Computed values

the Si-site vacancy in the interface region of SiO2 on a 4H-SiC(11-20) substrate (4-fold C-coordinated site in 4H-SiC, 2.3 Å away from interface 1) was studied in TASK (remark: one site in one model; the defect moves or rebonds away from this site; its rebonding leaves an atom further out short of a bond; a broken-symmetry spin state; the same calculation in HSE06 missed its lab check), where its U_eff (q = +1) equals 0.85 eV and its U_eff (q = 0) equals 0.52 eV.